Copper substituting for zinc (Cu_Zn) in Mg3ZnO4 (magnesium zinc oxide) (C2/m) (1 in every 4 substituted) was studied in r²SCAN, where its total magnetic moment per cell equals 1 μB and its max. atomic spin moment ms equals 0.666 μB.